Task: estimate the r²SCAN+rVV10 with HSE06 band edges result for MoSSe on PtSeS (remark: this method failed a lab check: barrier for holes).
Answer: hole barrier from the lower sheet into the upper -1.04 eV

Q: What does r²SCAN+rVV10 with HSE06 band edges give for 1L-BN/1L-ZrNBr (remark: this method failed a lab check: barrier for holes)?
A: The hole barrier from the lower sheet into the upper is -0.320 eV.